DFT results

- CdZnPBr [I212121]: r2SCAN meta-GGA atomic volume 26.4 A^3/atom
- indium aluminum oxide InAlO3 [R-3], (2-1-13) facet: r2SCAN meta-GGA (remark: perhaps lowered by a distortion) surface energy σ 1.39 J/m²
- manganese iron sulfide MnFe2S4 [I-4], (001) facet, slab: large: the study of adsorption in HSE06+D4 (starting from r2SCAN's structures) H* adsorption energy ΔE_ads (hybrid DFT, HSE06+D4) -0.54 eV
- zirconium oxide Zr3O [C2/m]: r2SCAN meta-GGA net spin moment 0.00 μ_B/atom
- Mn-Fe-Au compound MnFeAu2 [I4/mmm]: r2SCAN meta-GGA net spin moment 0.00 μ_B/atom
- lithium iridium arsenide Li4Ir7As6 [Im-3m], (111) facet: r2SCAN meta-GGA surface energy σ 1.48 J/m²
- ordered YSb0.25As0.75 [Pm-3m]: r2SCAN+rVV10 net spin moment 0.00 μ_B/atom
- ZrNiB2 [Cmcm]: r2SCAN meta-GGA bulk modulus K 245 GPa
- calcium magnesium oxide Ca3MgO [Pm-3m], (211) facet: r2SCAN meta-GGA electron work function 2.80 eV
- AgCd15Ge15BiAs32 [P-4]: HSEsol heat of formation -0.11 eV atom⁻¹
- Ti-Tc-Ru compound Ti3Tc2Ru [Cmmm]: r2SCAN meta-GGA average vacancy-set energy 2.36 eV
- L12 TaCo3 [Pm-3m]: r2SCAN meta-GGA bulk modulus K 251 GPa